First-principles data

PBEsol predicts that ferroelectric LiNbO3 (space group R3c) has an elastic tensor component C44 of 61.45 GPa, a Hill-averaged Poisson ratio of 0.258, a longitudinal wave velocity of the polycrystalline aggregate of 6.633 km s⁻¹, a transverse elastic wave velocity in the polycrystal of 3.789 km s⁻¹ and a θD from the mean sound velocity of 572.4 K. In the lab, LiNbO3 (R3c) shows a C44 of 60 GPa (trigonal, 298 K), a Poisson's ratio of 0.25, a longitudinal speed of sound of 6.57 km/s (acoustic velocity for backward Brillouin scattering), a transverse speed of sound of 3.57 km/s and a Debye temperature of 569.2 K (293 K, from elastic constants, Hill average from single-crystal elastic constants, resonance).
PET-OMat-S (machine-learned potential) gives Mn3SiGe (space group R-3m) an elastic tensor component C44 of 67.86 GPa, a maximum phonon frequency at Γ (simulation cell) of 374.9 1/cm, an E_mix (ref. Mn3Ge2 and Mn3Si2, both R-3m) of -9.423 meV atom⁻¹, a Hill-averaged Poisson ratio of 0.258, a longitudinal wave velocity of the polycrystalline aggregate of 6.001 km s⁻¹ and a transverse elastic wave velocity in the polycrystal of 3.426 km s⁻¹.
MACE-MPA-0 (machine-learned potential) gives CaMgIn (space group P4/nmm) an elastic tensor component C44 of 20.44 GPa and a Hill-averaged Poisson ratio of 0.296.
MACE-MPA-0 (machine-learned potential) predicts that Zr4MoC4 (space group I4/m) has an elastic tensor component C44 of 125.8 GPa, a maximum phonon frequency at Γ (simulation cell) of 640.9 1/cm, a Hill-averaged Poisson ratio of 0.249, a longitudinal wave velocity of the polycrystalline aggregate of 7.715 km s⁻¹, a transverse elastic wave velocity in the polycrystal of 4.460 km s⁻¹ and a θD from the mean sound velocity of 615.1 K.
r2SCAN predicts that AlBPSb (space group P3m1) has an elastic tensor component C44 of 46.88 GPa, a Hill-averaged Poisson ratio of 0.218, a longitudinal wave velocity of the polycrystalline aggregate of 6.631 km s⁻¹, a transverse elastic wave velocity in the polycrystal of 3.980 km s⁻¹ and a θD from the mean sound velocity of 486.7 K.
EAM (force field) predicts that CoNiCu6 (space group R3m) has an elastic tensor component C44 of 46.75 GPa, a Hill-averaged Poisson ratio of 0.323, a longitudinal wave velocity of the polycrystalline aggregate of 4.898 km s⁻¹, a transverse elastic wave velocity in the polycrystal of 2.505 km s⁻¹ and a θD from the mean sound velocity of 368.8 K.
r2SCAN predicts that YbAsO4 (space group I41/amd) has an elastic tensor component C44 of 77.49 GPa, a Hill-averaged Poisson ratio of 0.305, a longitudinal wave velocity of the polycrystalline aggregate of 6.059 km s⁻¹, a transverse elastic wave velocity in the polycrystal of 3.211 km s⁻¹ and a θD from the mean sound velocity of 460.1 K.
PET-MAD-S 1.6 (machine-learned potential) gives W3B2 (space group P4/mbm) an elastic tensor component C44 of 183.0 GPa, a Hill-averaged Poisson ratio of 0.261, a longitudinal wave velocity of the polycrystalline aggregate of 5.432 km s⁻¹, a transverse elastic wave velocity in the polycrystal of 3.091 km s⁻¹ and a θD from the mean sound velocity of 453.5 K.
PBEsol gives BaCaAs2 (space group P-6m2) an elastic tensor component C44 of 28.62 GPa, a Hill-averaged Poisson ratio of 0.264, a longitudinal wave velocity of the polycrystalline aggregate of 4.098 km s⁻¹, a transverse elastic wave velocity in the polycrystal of 2.321 km s⁻¹ and a θD from the mean sound velocity of 246.2 K.
PET-MAD-S 1.6 (machine-learned potential) predicts that Hf2Rh2In (space group P4/mbm) has an elastic tensor component C44 of 61.68 GPa, a Hill-averaged Poisson ratio of 0.339, a longitudinal wave velocity of the polycrystalline aggregate of 4.331 km s⁻¹, a transverse elastic wave velocity in the polycrystal of 2.136 km s⁻¹ and a θD from the mean sound velocity of 270.9 K.
r2SCAN predicts that Fe4Pt4Ni (space group I4/mmm) has an elastic tensor component C44 of 42.89 GPa and a largest atomic spin magnetic moment of 3.241 Bohr magnetons.
N12 gives rhombohedral BaTiO3 (space group R3m) an elastic tensor component C44 of 37.44 GPa, a Hill-averaged Poisson ratio of 0.305, a longitudinal wave velocity of the polycrystalline aggregate of 5.378 km s⁻¹, a transverse elastic wave velocity in the polycrystal of 2.849 km s⁻¹ and a θD from the mean sound velocity of 405.8 K. Experiment gives BaTiO3 (P4mm) a Poisson's ratio of 0.325 (298 K), a longitudinal speed of sound of 5.5 km/s and a transverse speed of sound of 3160 m/s, or 3.16 km/s (298 K, poled ceramic, constant D (piezoelectrically stiffened)).
SOGGA11 gives Sc2AsPO6 (space group R3m) an elastic tensor component C44 of 5.73 GPa, a maximum phonon frequency at Γ (simulation cell) of 825.6 1/cm, an E_mix (ref. ScAsO3 and ScPO3, both R3m) of 4.293 meV atom⁻¹, a Hill-averaged Poisson ratio of 0.387, a longitudinal wave velocity of the polycrystalline aggregate of 5.429 km s⁻¹ and a transverse elastic wave velocity in the polycrystal of 2.332 km s⁻¹.
SevenNet-0 (machine-learned potential) predicts that Hf2CrB6 (space group P6/mmm) has an elastic tensor component C44 of 79.75 GPa, a Hill-averaged Poisson ratio of 0.286, a longitudinal wave velocity of the polycrystalline aggregate of 5.751 km s⁻¹, a transverse elastic wave velocity in the polycrystal of 3.150 km s⁻¹ and a θD from the mean sound velocity of 499.4 K.
HSE06 gives Cs2NiCl5 (space group I4mm) an elastic tensor component C44 of 5.93 GPa, a largest atomic spin magnetic moment of 0.971 Bohr magnetons, a Hill-averaged Poisson ratio of 0.281, a longitudinal wave velocity of the polycrystalline aggregate of 2.321 km s⁻¹, a transverse elastic wave velocity in the polycrystal of 1.282 km s⁻¹ and a θD from the mean sound velocity of 130.5 K.
PBEsol predicts that Ba2LaRh (space group P4/nmm) has an elastic tensor component C44 of 9.49 GPa, a Hill-averaged Poisson ratio of 0.254, a longitudinal wave velocity of the polycrystalline aggregate of 2.561 km s⁻¹, a transverse elastic wave velocity in the polycrystal of 1.470 km s⁻¹ and a θD from the mean sound velocity of 142.5 K.
MACE-MPA-0 (machine-learned potential) gives SrBiO3 (space group R-3) an elastic tensor component C44 of 36.05 GPa, a Hill-averaged Poisson ratio of 0.329, a longitudinal wave velocity of the polycrystalline aggregate of 4.678 km s⁻¹, a transverse elastic wave velocity in the polycrystal of 2.360 km s⁻¹ and a θD from the mean sound velocity of 311.3 K.
PBEsol predicts that CuAgTlAlS4 (space group I-4) has an elastic tensor component C44 of 31.08 GPa, a maximum phonon frequency at Γ (simulation cell) of 417.1 1/cm, an E_mix (ref. Ag2TlAlS4 and Cu2TlAlS4, both I-4) of -4.121 meV atom⁻¹, a Hill-averaged Poisson ratio of 0.356, a longitudinal wave velocity of the polycrystalline aggregate of 4.392 km s⁻¹ and a transverse elastic wave velocity in the polycrystal of 2.078 km s⁻¹.
PET-OMat-S (machine-learned potential) predicts that CaIn2Ge2 (space group P-3m1) has an elastic tensor component C44 of 15.79 GPa, a Hill-averaged Poisson ratio of 0.281, a longitudinal wave velocity of the polycrystalline aggregate of 3.483 km s⁻¹, a transverse elastic wave velocity in the polycrystal of 1.923 km s⁻¹ and a θD from the mean sound velocity of 215.7 K.
EAM (force field) gives CoNiCu2 (space group R-3m) an elastic tensor component C44 of 58.28 GPa, a Hill-averaged Poisson ratio of 0.293, a longitudinal wave velocity of the polycrystalline aggregate of 5.099 km s⁻¹, a transverse elastic wave velocity in the polycrystal of 2.760 km s⁻¹ and a θD from the mean sound velocity of 407.6 K.
MACE-MPA-0 (machine-learned potential) gives Sc3InS6 (space group R3) an elastic tensor component C44 of 32.36 GPa and a Hill-averaged Poisson ratio of 0.327.
r2SCAN gives LiYS2 (space group I41/amd) an elastic tensor component C44 of 34.40 GPa, a Hill-averaged Poisson ratio of 0.223, a longitudinal wave velocity of the polycrystalline aggregate of 5.845 km s⁻¹, a transverse elastic wave velocity in the polycrystal of 3.491 km s⁻¹ and a θD from the mean sound velocity of 419.6 K.
PET-OMAD-S (machine-learned potential) gives SrMgAuAg (space group R3m) an elastic tensor component C44 of 18.45 GPa, a Hill-averaged Poisson ratio of 0.269, a longitudinal wave velocity of the polycrystalline aggregate of 3.174 km s⁻¹, a transverse elastic wave velocity in the polycrystal of 1.785 km s⁻¹ and a θD from the mean sound velocity of 203.4 K.
MACE-MPA-0 (machine-learned potential) predicts that MnFe2Pt (space group I4/mmm) (remark: not the ground state; doubtful: it relaxed to a cell whose proportions differ from the given one's by over 8%) has an elastic tensor component C44 of 105.3 GPa, a Hill-averaged Poisson ratio of 0.281, a longitudinal wave velocity of the polycrystalline aggregate of 4.648 km s⁻¹, a transverse elastic wave velocity in the polycrystal of 2.567 km s⁻¹ and a θD from the mean sound velocity of 362.1 K.
PBEsol predicts that NaHg2GaO4 (space group I-42m) has an elastic tensor component C44 of 27.78 GPa, a Hill-averaged Poisson ratio of 0.412, a longitudinal wave velocity of the polycrystalline aggregate of 3.607 km s⁻¹, a transverse elastic wave velocity in the polycrystal of 1.396 km s⁻¹ and a θD from the mean sound velocity of 189.8 K.
PET-OMAD-S (machine-learned potential) gives Pt6Ga8Ge (space group R-3) an elastic tensor component C44 of 40.51 GPa, a Hill-averaged Poisson ratio of 0.370, a longitudinal wave velocity of the polycrystalline aggregate of 3.993 km s⁻¹, a transverse elastic wave velocity in the polycrystal of 1.816 km s⁻¹ and a θD from the mean sound velocity of 240.1 K.
MACE-MPA-0 (machine-learned potential) predicts that CoCu5Al (space group R3m) has an elastic tensor component C44 of 47.70 GPa, a Hill-averaged Poisson ratio of 0.325, a longitudinal wave velocity of the polycrystalline aggregate of 5.105 km s⁻¹, a transverse elastic wave velocity in the polycrystal of 2.597 km s⁻¹ and a θD from the mean sound velocity of 375.7 K.
MACE-MPA-0 (machine-learned potential) predicts that TaIr3Si2 (space group P4/mmm) has an elastic tensor component C44 of 67.41 GPa, a Hill-averaged Poisson ratio of 0.373, a longitudinal wave velocity of the polycrystalline aggregate of 5.189 km s⁻¹, a transverse elastic wave velocity in the polycrystal of 2.335 km s⁻¹ and a θD from the mean sound velocity of 325.3 K.
PET-OMat-S (machine-learned potential) predicts that Mg3Ni2In2 (space group R-3m) has an elastic tensor component C44 of 24.42 GPa, a Hill-averaged Poisson ratio of 0.323, a longitudinal wave velocity of the polycrystalline aggregate of 4.282 km s⁻¹, a transverse elastic wave velocity in the polycrystal of 2.192 km s⁻¹ and a θD from the mean sound velocity of 279.1 K.
EAM (force field) gives PdNi5 (space group P-3m1) an elastic tensor component C44 of 57.42 GPa and a Hill-averaged Poisson ratio of 0.320.
PET-OMat-S (machine-learned potential) predicts that HfNb2WN4 (space group P-6m2) has an elastic tensor component C44 of 162.8 GPa, a Hill-averaged Poisson ratio of 0.285, a longitudinal wave velocity of the polycrystalline aggregate of 6.817 km s⁻¹, a transverse elastic wave velocity in the polycrystal of 3.738 km s⁻¹ and a θD from the mean sound velocity of 559.5 K.
MACE-MPA-0 (machine-learned potential) gives Rh3In3Ga (space group R-3m) an elastic tensor component C44 of 37.95 GPa and a Hill-averaged Poisson ratio of 0.336.